Simulation summary

amorphous Ga-Zn oxide (Ga:Zn = 1:2), Zn atom (bonded to 4 O; 3.94 Å from the defect) at an O vacancy holding one H (charge -1; as H on metal; the missing O was bonded to 2 Ga and 1 Zn; nearest metals Zn at 1.8 Å, Ga at 1.9 Å, Ga at 2.1 Å, Zn at 2.7 Å and Ga at 3.4 Å)
functional: HSE06 on r²SCAN geometries
remark: such values missed their lab check; a learned potential made the glass; metals trap two of the electrons, and in HSE06 such forms are almost never as stable as charge +1
⁶⁷Zn C_Q: 32.3 MHz